| Compound | System | Method | Remark | Thermodynamic energy threshold E_thr at 0 K [eV] |
|---|---|---|---|---|
| the gas-phase dissociative ionization e⁻ + GeMe2(tBu) → GeMe2⁺ + tBu + 2 e⁻ | - | r2SCAN-D4//ωB97X-D3(BJ) | not checked against measurements | 9.36 |
| gas-phase dissociative electron attachment e⁻ + In(OMe) → In + OCH3⁻ | - | PBE0-D3(BJ)//ωB97X-D3(BJ) | not checked against measurements | 1.86 |
| gas-phase dissociative ionization e⁻ + SiMe3(Me-amd) → SiMe3 + Me-amd⁺ (rearranged) + 2 e⁻ | Me-amd: N,N'-dimethylacetamidinato | ωB97M-V//ωB97X-D3(BJ) | not checked against measurements | 12.37 |
| dissociation of an isolated PFBr2 molecule into PFBr and Br⁻ upon capture of a free electron | - | r2SCAN-D4//ωB97X-D3(BJ) | not checked against measurements | -0.53 |
| ion-pair production in the gas phase (e + MoO2(OH)2 → MoO2(OH)⁺ + OH⁻ + e) | - | B2GP-PLYP-D3(BJ)//ωB97X-D3(BJ) | not checked against measurements | 11.66 |
| ion-pair production in the gas phase (e + PtCl2(CO)2 → PtCl(CO)2⁺ + Cl⁻ + e) | - | r2SCAN-D4//ωB97X-D3(BJ) | not checked against measurements | 8.31 |
| gas-phase ion-pair formation e⁻ + GaMe3(PH3) → GaMe3⁻ + PH3⁺ + e⁻ | - | ωB97M-V//ωB97X-D3(BJ) | not checked against measurements | 10.29 |
| gas-phase dissociative electron attachment e⁻ + Si(SiMe3)F3 → Si(SiMe3)F2 + F⁻ | - | ωB97M-V//ωB97X-D3(BJ) | not checked against measurements | 3.50 |
| dissociation of an isolated GaF3(CO) molecule into GaF2(CO) and F⁻ upon capture of a free electron | - | ωB97M-V//ωB97X-D3(BJ) | not checked against measurements | 2.02 |
| gas-phase dissociative ionization e⁻ + ZnEt(NCO) → ZnEt⁺ + NCO + 2 e⁻ | - | r2SCAN-D4//ωB97X-D3(BJ) | not checked against measurements | 11.50 |
| ion-pair production in the gas phase (e + MoOCl(OH) → MoOCl⁺ + OH⁻ + e) | - | PBE0-D3(BJ)//ωB97X-D3(BJ) | not checked against measurements | 11.21 |
| the gas-phase dissociative electron attachment e⁻ + SiCl3(NHMe) → SiCl3 + NHMe⁻ | - | CCSD(T)//ωB97X-D3(BJ) | not checked against measurements | 4.07 |